Computed values

RhPt2 in P-3m1 (biaxial ε∥ = +0.75%, (0001) plane) was studied in GGA-PBE, where its out-of-plane strain ε⊥ for the (0001) orientation equals -0.708 %.
Sc2GeSb2Se7 in P-3m1 (biaxial ε∥ = +1.5%, (0001) plane) was studied in rev-vdW-DF2, where its out-of-plane strain ε⊥ for the (0001) orientation equals -1.173 %.